CsK2I2Br (Cmmm) was studied in DFT-HSE06, where its excess enthalpy over a mechanical mixture of I4/mmm CsK2Br3 and I4/mmm CsK2I3 equals 17.48 meV/atom.